DFT results

formula & symmetry & functional & formation energy [eV/atom] & expt. \\
\hline
SrTiN2 & I-42d & r²SCAN+D3(BJ)-ATM & -1.54 & - \\
CsNbTeO6 & P312 & DFT (PBEsol) & -1.88 & - \\
BaZrN2 & I-42d & optB86b-vdW & -1.43 & - \\
rocksalt MgSe & Fm-3m & vdW-DF3-opt1 & -1.31 & formation enthalpy = -1.41 eV/atom (NaCl type (B1), 298 K) \\
K2LaBiTe4 & P2/m & WC & -1.01 & - \\
KLi2BP2 & I4/mmm & r2SCAN meta-GGA & -0.61 & - \\
K3VO4 & Imm2 & DFT (PBEsol) & -2.11 & - \\
V2PdAsS4 & P-3m1 & r2SCAN meta-GGA & -0.75 & - \\